Rb₃TeF (Pm3̄m), +3% biaxial strain in the (001) plane by DD-r2SCANH+SOC -> computed energy band gap 3.70 eV
intermetallic Nb₂CoIr (P4/mmm) by DFT-HSE06 -> computed energy band gap 0.00 eV
TaV2Si6 (C222), on the lattice of TaNb2Si6 by DFT-HSE06 -> computed energy band gap 0.00 eV
SbAl3BAs5 (R3m) by vdW-DF-cx -> computed energy band gap 0.00 eV
Al₂B₂P₃Sb (R3m) by SCAN -> computed energy band gap 0.86 eV
silver mercury scandium selenide AgHg₂ScSe₄ (I4̄2m) by GW (G0W0 from HSE06) -> computed energy band gap 1.70 eV
InGaSSe (P63mc), +2.25% shear strain between [1-100] and [0001] by rVV10 -> computed energy band gap 0.25 eV
Pb3Sn2Se5 (R-3m) by DFT-HSE06 -> computed energy band gap 0.27 eV